Simulation summary

At the r2SCAN+U level, tetragonal BaFFe2LaO6Sr (P4/nmm) shows an E_f of -2.86 eV per atom.